Calculated properties

When a free-standing (101) film of 3 cation layers cut from monoclinic (P21/c) Hf0.5Zr0.5O2 (Hf and Zr in alternate planes, bare) is calculated with r²SCAN+rVV10 (remark: not checked against measurements; the film left that phase as it relaxed, and what it became depends on the search), the mean nearest-neighbor cation–anion distance in cation layer 1 from the face with higher E_vac is 2.025 Å, the mean nearest-neighbor cation–anion distance in cation layer 2 from the face with higher E_vac is 2.058 Å and the mean nearest-neighbor cation–anion distance in cation layer 3 from the face with higher E_vac is 2.031 Å.
When a free-standing (011) slab of polar orthorhombic (Pca21) HfO2 with 8 cation layers (polar axis along c, under -1.5% biaxial strain, clean surfaces labeled by the as-cut polarization) is calculated with r²SCAN+rVV10 (remark: not checked against measurements; the film left that phase as it relaxed, and what it became depends on the search), the average bond length d_avg in cation layer 1 counted from the face on the positive side of the polarization is 2.097 Å, the average bond length d_avg in cation layer 2 counted from the face on the positive side of the polarization is 2.123 Å, the average bond length d_avg in cation layer 3 counted from the face on the positive side of the polarization is 2.108 Å, the average bond length d_avg in cation layer 4 counted from the face on the positive side of the polarization is 2.114 Å, the average bond length d_avg in cation layer 5 counted from the face on the positive side of the polarization is 2.114 Å and the average bond length d_avg in cation layer 6 counted from the face on the positive side of the polarization is 2.108 Å.
We ran r²SCAN+rVV10 on a free-standing (210) slab of antipolar orthorhombic (Pbca) ZrO2 with 3 cation layers (10.1 x 5.3 x 5.1 Å reference cell for hkl, uncovered surfaces) (remark: not checked against measurements; it may have no barrier to the lower form; only metastable) and found that its mean nearest-neighbor cation–anion distance in cation layer 1 from the face with higher E_vac is 2.040 Å, its mean nearest-neighbor cation–anion distance in cation layer 2 from the face with higher E_vac is 2.129 Å and its mean nearest-neighbor cation–anion distance in cation layer 3 from the face with higher E_vac is 2.071 Å.